Computed values

La<sub>3</sub>HfSc<sub>2</sub>Ga<sub>6</sub> in Cmmm by vdW-DF2 (remark: doubtful: the cell and its end members may not have kept one structure) => energy relative to the composition-weighted average of LaScGa<sub>2</sub> and LaHfGa<sub>2</sub> in their P4/mmm forms -1.837 meV atom⁻¹